Calculated properties

HfO₂(1̄11) (monoclinic, hydroxylated, 2.3 terminal OH nm⁻² + 2.3 bridging OH nm⁻²), O atom (in C5CrO5; bonded to C; O-C 1.14 Å; one of 2 alike) of the adsorbed product of the step Cr(CO)6 → Cr(CO)5* + CO, coverage 0.76 per nm² | r2SCAN ΔSCF on r2SCAN+rVV10 geometries (remark: its lab check passed, but had no case like this; the product may have lower forms; less sure, as electrons probably drifted into a level that the hole pulls down) | binding energy Eb of the oxygen 1s level with respect to the vacuum level of the surface without adsorbates (calibrated to one measured line) 538.86 eV | ΔBE(O 1s) vs. the substrate peak 3.65 eV | final-state term of ΔEB(O 1s) relative to the substrate peak 0.82 eV
hydroxylated anatase TiO₂(001) surface (4.7 terminal OH/nm²), O atom (in C6H18N3O3Ti; bonded to 2 O) of the adsorbed product of the step O-Ti(NMe2)3* + O3 → O-Ti(NMe2)2(NMeCH2-OOOH)* (earlier: Ti(NMe2)4 binds at O-H and loses NMe2 as HNMe2), coverage 0.78 per nm² | HSE06 ΔSCF on r2SCAN+rVV10 geometries (remark: its lab check passed, but had no case like this; the real surface's full reconstruction is left out; the product may have lower forms; less sure, as electrons probably drifted into a level that the hole pulls down) | binding energy Eb of the oxygen 1s level with respect to the vacuum level of the surface without adsorbates (calibrated to one measured line) 540.46 eV | ΔBE(O 1s) vs. the substrate peak 4.71 eV
bare a-Al₂O₃, surface O atom (bonded to Al, and to C of the adsorbate; 0.6 Å above the adsorbate-free surface's top heavy atom) beside reacted CF2 (split into CF (on Al and O) and F (on Al)), coverage 0.90 per nm² | r2SCAN ΔSCF on r2SCAN+rVV10 geometries (remark: its lab check passed, but had no case like this; one small patch, and a learned potential made the glass; other products may be lower; less sure, as electrons probably drifted into a level that the hole pulls down) | binding energy Eb of the oxygen 1s level with respect to the vacuum level of the surface without adsorbates (calibrated to one measured line) 539.62 eV | ΔBE(O 1s) vs. the substrate peak 2.75 eV | final-state term of ΔEB(O 1s) relative to the substrate peak 0.67 eV
bare Cu(111), O atom (in C4H10AlO; bonded to C and Al, and to Cu of the surface) of the adsorbed product of the step AlMe2(OiPr) → AlMe(OiPr)* + Me*, coverage 1.14 per nm² | PBEsol ΔSCF on r2SCAN+rVV10 geometries (remark: its lab check passed, but had no case like this; the product may have lower forms) | O 1s core-level binding energy relative to EF (calibrated against one experimental peak) 531.18 eV
bare α-quartz SiO2(0001), closed by siloxane bridges, surface O atom (bonded to Si, and to Hf of the adsorbate; 1.5 Å above the adsorbate-free surface's top heavy atom) beside the adsorbed product of the step Hf(NEtMe)4 → Hf(NEtMe)3* + NEtMe*, coverage 0.70 per nm² | r2SCAN ΔSCF on r2SCAN+rVV10 geometries (remark: its lab check passed, but had no case like this; the product may have lower forms) | binding energy Eb of the oxygen 1s level with respect to the vacuum level of the surface without adsorbates (calibrated to one measured line) 535.59 eV | ΔBE(O 1s) vs. the substrate peak -2.72 eV | initial-state term of ΔEB(O 1s) relative to the substrate line -1.85 eV | final-state term of ΔEB(O 1s) relative to the substrate peak -0.87 eV
bare W(110) surface, O atom (in CO; bonded to C, and to 2 W of the surface) of reacted COS (split into CO (on W) and S (on W)), coverage 0.88 per nm² | RPBE ΔSCF on r2SCAN+rVV10 geometries (remark: its lab check passed, but had no case like this; other products may be lower) | O 1s core-level binding energy relative to EF (calibrated against one experimental peak) 531.73 eV
silicon (100) surface (2×1) whose dimers each carry one hydrogen atom and one OH group, with all the groups on the same side of the row, surface O atom (bonded to H and Si, and to Al of the adsorbate; donating an H bond to O; level with the adsorbate-free surface's top heavy atom) beside intact adsorbed AlMeCl2, coverage 0.85 per nm² | HSE06 ΔSCF on r2SCAN+rVV10 geometries (remark: its lab check passed, but had no case like this; the surface is metastable, as it has a lower form) | binding energy Eb of the oxygen 1s level with respect to the vacuum level of the surface without adsorbates (calibrated to one measured line) 537.72 eV
Si0.5Ge0.5(100), with OH on each dimer's Si and H on its Ge, on alternate sides of the row, O atom (bonded to Ru; one of 2 alike) of intact adsorbed RuO4, coverage 0.82 per nm² | PBEsol ΔSCF on r2SCAN+rVV10 geometries (remark: its lab check passed, but had no case like this; one random arrangement of the alloy; at best metastable, as a reacted form is lower; a bond of the surface opens; less sure, as electrons probably drifted into a level that the hole pulls down) | binding energy Eb of the oxygen 1s level with respect to the vacuum level of the surface without adsorbates (calibrated to one measured line) 535.03 eV
clean GaN(101̄0) surface, O atom (bonded to N and Ga of the surface) of adsorbed atomic O, coverage 1.01 per nm² | r2SCAN ΔSCF on r2SCAN+rVV10 geometries (remark: its lab check passed, but had no case like this) | binding energy Eb of the oxygen 1s level with respect to the vacuum level of the surface without adsorbates (calibrated to one measured line) 535.44 eV
hydroxylated (0001) slab of hexagonal La₂O₃ (OH coverage: 10.0 nm⁻²), surface O atom (bonded to 5 La; 3.3 Å below the adsorbate-free surface's top heavy atom; one of 2 alike) beside reacted H2S (split into SH (on La) and H (on O)), coverage 0.83 per nm² | r2SCAN ΔSCF on r2SCAN+rVV10 geometries (remark: its lab check passed, but had no case like this; one of several forms of this termination; the surface is metastable, as it has a lower form; other products may be lower; a little less sure, as it converged slowly) | binding energy Eb of the oxygen 1s level with respect to the vacuum level of the surface without adsorbates (calibrated to one measured line) 531.87 eV
β-Si₃N₄ (0001) surface without adsorbates, O atom (in C4H10AlO; bonded to C and Al, and to Si of the surface) of the adsorbed product of the step AlMe2(OiPr) → AlMe(OiPr)* + Me*, coverage 0.67 per nm² | r2SCAN ΔSCF on r2SCAN+rVV10 geometries (remark: its lab check passed, but had no case like this; the surface is metastable, as it has a lower form; the product may have lower forms) | binding energy Eb of the oxygen 1s level with respect to the vacuum level of the surface without adsorbates (calibrated to one measured line) 538.37 eV
hydroxylated monoclinic ZrO2(-111), with 4.5 bridging OH per nm², surface O atom (bonded to 3 Zr, and to Si of the adsorbate; 0.8 Å below the adsorbate-free surface's top heavy atom) beside intact adsorbed Si(nPr)(OMe)3, coverage 0.75 per nm² | PBEsol ΔSCF on r2SCAN+rVV10 geometries (remark: its lab check passed, but had no case like this; a bond of the surface opens) | binding energy Eb of the oxygen 1s level with respect to the vacuum level of the surface without adsorbates (calibrated to one measured line) 535.74 eV | ΔBE(O 1s) vs. the substrate peak 0.91 eV
fluorinated wurtzite ZnO(101̄0) with 11.9 F per nm², surface O atom (bonded to 4 Zn; 1.6 Å below the adsorbate-free surface's top heavy atom) beside intact adsorbed EtSH, coverage 0.75 per nm² | HSE06 ΔSCF on r2SCAN+rVV10 geometries (remark: its lab check passed, but had no case like this; the surface is metastable, as it has a lower form; a bond of the surface opens) | binding energy Eb of the oxygen 1s level with respect to the vacuum level of the surface without adsorbates (calibrated to one measured line) 537.32 eV | ΔBE(O 1s) vs. the substrate peak 0.07 eV